DFT results

[r2SCAN meta-GGA] Mg2Pd5Si (#55): magnetic moment per atom = 0.00 Bohr magnetons per atom
[r2SCAN+rVV10] SiTeS (P21/c): magnetic moment per atom = 0.00 Bohr magnetons per atom
[r2SCAN+U] Mg3CrV4P16O48 (#3) (remark: the magnetic order is undecided): magnetic moment per atom = 0.11 Bohr magnetons per atom
[r2SCAN+U] AgFeMo2O8 (#15): magnetic moment per atom = 0.00 Bohr magnetons per atom
[r2SCAN meta-GGA] W3Sb (#129): magnetic moment per atom = 0.00 Bohr magnetons per atom
[r2SCAN+rVV10] Cu2MgGeTe4 (#121): magnetic moment per atom = 0.00 Bohr magnetons per atom
[r2SCAN meta-GGA] Ba2Ti7O10 (I4/mmm) (remark: the magnetic order is undecided): magnetic moment per atom = 0.11 Bohr magnetons per atom
[r2SCAN meta-GGA] LiSr3PaN4 (Pnna): magnetic moment per atom = 0.00 Bohr magnetons per atom
[r2SCAN+D4] Bi3Se4 (#166): magnetic moment per atom = 0.00 Bohr magnetons per atom
[r2SCAN+rVV10] Rb3SbTe4 (#62): magnetic moment per atom = 0.00 Bohr magnetons per atom
[r2SCAN+rVV10] 2H-moly disulfide (#194): magnetic moment per atom = 0.00 Bohr magnetons per atom
[r2SCAN meta-GGA] TaVB2 (Cmcm): magnetic moment per atom = 0.00 Bohr magnetons per atom
[r2SCAN+U+rVV10] Cu11O12 (C2/m) (remark: the magnetic order is undecided): magnetic moment per atom = 0.00 Bohr magnetons per atom
[r2SCAN+rVV10] TeSe3O (#1): magnetic moment per atom = 0.00 Bohr magnetons per atom
[r2SCAN meta-GGA] Sc3V11C12 (#2): magnetic moment per atom = 0.00 Bohr magnetons per atom
[r2SCAN+rVV10] Cs2Ta2Te3S3 (#17): magnetic moment per atom = 0.00 Bohr magnetons per atom
[HSE06+D3] YBiO4 (#88): magnetic moment per atom = 0.00 Bohr magnetons per atom
[r2SCAN meta-GGA] Mg4PoSe3 (#187): magnetic moment per atom = 0.00 Bohr magnetons per atom
[r2SCAN meta-GGA] Gd2Y3Sc27O48 (#148) (remark: the magnetic order is undecided): magnetic moment per atom = 0.17 Bohr magnetons per atom
[HSEsol] ZnAl32Sn15Te16 (#81): magnetic moment per atom = 0.00 Bohr magnetons per atom
[r2SCAN meta-GGA] Sc2Fe (#2) (remark: the magnetic order is undecided): magnetic moment per atom = 0.00 Bohr magnetons per atom
[HSE06 hybrid DFT] Ba7SrPb6Ti2O24 (#146): magnetic moment per atom = 0.00 Bohr magnetons per atom
[r2SCAN+D4] boron nitride (#165): magnetic moment per atom = 0.00 Bohr magnetons per atom
[r2SCAN meta-GGA] Pb8Cr7OsO32 (#1) (remark: the magnetic order is undecided): magnetic moment per atom = 0.04 Bohr magnetons per atom
[r2SCANh] TiWO5 (Pnma): magnetic moment per atom = 0.00 Bohr magnetons per atom
[r2SCAN meta-GGA] Mg9MnO10 (Cmmm): magnetic moment per atom = 0.00 Bohr magnetons per atom
[DFT (PBEsol)] La2ThAlC (#123): magnetic moment per atom = 0.00 Bohr magnetons per atom
[HSE06 hybrid DFT] MnTiO4 (P21/c): magnetic moment per atom = 0.00 Bohr magnetons per atom
[HSE06 hybrid DFT] Ca2AgAsSe (#194): magnetic moment per atom = 0.00 Bohr magnetons per atom
[HSE06 hybrid DFT] In3GaP4 (I-42m): magnetic moment per atom = 0.00 Bohr magnetons per atom
[r2SCAN meta-GGA] ZrTi4N5 (#166): magnetic moment per atom = 0.00 Bohr magnetons per atom
[r2SCAN+rVV10] CaRu2O6 (P-31m): magnetic moment per atom = 0.00 Bohr magnetons per atom